DFT results

[r2SCAN+U] Cu2SiO4 in I41/amd, (101) surface plane: γ_surf = 1.30 J m-2
[HSE06] Ag2GeSeS2 in Cmc21: computed energy gap = 1.47 eV
[r2SCAN+rVV10] Li2MgB4C4 in P2/c: net spin moment = 0.00 μ_B/atom
[r2SCAN] tantalum tungsten antimonide Ta6W5Sb2 in P4/mmm: average volume per atom = 18.9 Å³ per atom